With r²SCAN+U, we obtain for Cs₂PuBr₅Cl in Cm a maximum spin moment within an atomic sphere of 3.93 μB.
Calculations on Ca₂MgPt₄Zn₃ in P4̄m2 with r2SCAN meta-GGA yield a platinum 5d occupation number per atom of 9.4, a mean energy of the filled platinum 5d states measured from the Fermi level of -3.14 eV, a zinc 3d occupation number per atom of 10 and a mean energy of the filled zinc 3d states measured from the Fermi level of -7.25 eV.
Calculations on RhSnIrO₆ in P4₂nm with r2SCAN meta-GGA yield a magnitude of the spin contribution to the iridium magnetic moment in the presence of SOC of 0.48 μB.
Calculations on Zn₃Fe₂Al₄O₁₂ in C2/m with r²SCAN+U yield a B/G ratio of 2.06, a longitudinal wave velocity of 8.24 km s⁻¹, a transverse acoustic velocity of 4.47 km s⁻¹, an average sound speed v_avg of 4.99 km s⁻¹, a T_Debye of 692 K and a κ_min of 2.1 W m-1 K-1.
Calculations on Li2PbThCl8 in P-1 with r²SCAN+rVV10 yield an E(VB) − E(VB−1) of 0.35 eV.
Calculations on C₈H₈OS₂ in P2₁ with r²SCAN+rVV10 yield an elastic stiffness C11 of 19.7 GPa, an elastic stiffness C12 of 9.7 GPa, an elastic stiffness C13 of 6.2 GPa, an elastic stiffness C22 of 17.3 GPa, an elastic stiffness C23 of 9.7 GPa and an elastic stiffness C33 of 27.8 GPa.
With r2SCAN meta-GGA, we obtain for K₂LiPdF₆ in I4/mmm a modulus of the lithium nuclear quadrupole coupling e²Qq/h of 0.136 MHz and a highest NQR transition frequency for Li of 0.068 MHz.
Calculations on Ca3Fe2O5Br2 in I4/mmm with r2SCAN meta-GGA yield an average spin moment per Fe atom including induced moments of 4.58 μB.